| Crystal | Space group | Theory | Remark | Energy of mixing from SrCaSb and BaCaSb in the I4/mmm structure [meV/atom] |
|---|---|---|---|---|
| ordered Ba0.25Sr0.75CaSb | Amm2, orthorhombic | AM05 | doubtful: it includes the strain energy of another functional's geometry | 4.219 |